## In₅Y₃ (space group No. 63), r2SCAN structure, axes b < a < c
LAK results
ballistic conductance per area (across the (001) plane): 0.340 ×10¹⁵ S/m²
ballistic conductance per area (across the (100) plane): 0.343 ×10¹⁵ S/m²
ballistic conductance per area (across the (010) plane): 0.267 ×10¹⁵ S/m²
ballistic conductance per area (across the (110) plane): 0.301 ×10¹⁵ S/m²
ballistic conductance per area (across the (101) plane): 0.333 ×10¹⁵ S/m²
ballistic conductance per area (across the (011) plane): 0.305 ×10¹⁵ S/m²

## CsCl-type RuSi (space group Pm-3m)
RPBE results
remark: not checked against measurements
ballistic conductance per area (across the (001) plane): 0.446 ×10¹⁵ S/m²
ballistic conductance per area (across the (110) plane): 0.443 ×10¹⁵ S/m²
ballistic conductance per area (across the (111) plane): 0.448 ×10¹⁵ S/m²
ballistic conductance per area (mean over all planes): 0.445 ×10¹⁵ S/m²

## ScRhSi (space group Pnma), r2SCAN structure, axes b < a < c
LAK results
ballistic conductance per area (across the (111) plane): 0.316 ×10¹⁵ S/m²

## TiNiSi-type AlPdY, r2SCAN structure, axes b < a < c
DFT-PBEsol results
ballistic conductance per area (across the (001) plane): 0.307 ×10¹⁵ S/m²
ballistic conductance per area (across the (100) plane): 0.389 ×10¹⁵ S/m²
ballistic conductance per area (across the (010) plane): 0.421 ×10¹⁵ S/m²
ballistic conductance per area (across the (110) plane): 0.430 ×10¹⁵ S/m²
ballistic conductance per area (across the (101) plane): 0.377 ×10¹⁵ S/m²
ballistic conductance per area (across the (011) plane): 0.408 ×10¹⁵ S/m²